Calculated properties

crystal  space group  system  method  DOS near E$_{F}$ (about ±0.2 eV) [states/eV per atom]
Nb$_{2}$Pd  Fmmm  (100) facet, 3.6 Å thick film  vdW-DF2  1.314